ZnGaInO4 (space group P2/m, No. 10), Al_Zn, Ga and Zn ordered in rows, charge +1, atom: Al with 5 O at 1.79 to 2.24 Å, part of the defect / r²SCAN / Bader charge of Al (ground state): 2.50 e